First-principles data

K2PdCl4 (P4/mmm)
functional: r2SCAN
mass density: 2.65 g/cm³
decomposition energy (negative if stable): -56 meV atom⁻¹
cohesive energy (E_coh): 3.19 eV per atom
experiment: density = 2.67 g/cm³ (298 K)

Cs2FeF6 (I4/mmm)
functional: r2SCAN
mass density: 4.03 g/cm³
decomposition energy (negative if stable): -35 meV atom⁻¹
cohesive energy (E_coh): 3.98 eV per atom

CsRuO3 (P63/mmc)
functional: r2SCAN
mass density: 5.01 g/cm³
cohesive energy (E_coh): 4.38 eV per atom

orthorhombic CaCoAs (Pnma)
functional: r2SCAN
mass density: 4.99 g/cm³
cohesive energy (E_coh): 3.92 eV per atom
density of states at the Fermi level: 0.073 per eV per atom